Computed values

crystal; case; method; remark; ⁶⁷Zn quadrupolar coupling constant C_Q [MHz]
low-density amorphous InGaZnO4 (4.75 g/cm³); "Zn atom (bonded to 4 O; 2.75 Å from the defect) at interstitial H (charge -1; as H on metal; nearest metals Ga at 1.6 Å, In at 2.6 Å, Zn at 2.7 Å, In at 3.4 Å and Ga at 3.6 Å)"; LAK on r2SCAN geometries; "such values missed their lab check; a learned potential made the glass; usually not the lowest form at this charge"; -11.5